compound & method & remark & result \\
\hline
amorphous 69.6Ga$_2$O$_3$·17.4SnO$_2$·4.3In$_2$O$_3$·8.7WO$_3$ & r2SCAN with HSE06's shift & a learned potential made the glass & calculated optical gap E$_{opt}$ from Tauc extrapolation 3.59 eV; n at 633 nm 1.952 \\
amorphous 61.3Al$_2$O$_3$·38.7SiO$_2$ & r2SCAN & a learned potential made the glass & ε(0) 8.12 \\
amorphous 60Nb$_2$O$_5$·40HfO$_2$ & r2SCAN & a learned potential made the glass & ε(0) 18.8 \\
amorphous 58.2ZnO·21.2Ga$_2$O$_3$·20.6SnO$_2$ & r2SCAN with HSE06's shift & a learned potential made the glass & n at 633 nm 1.991 \\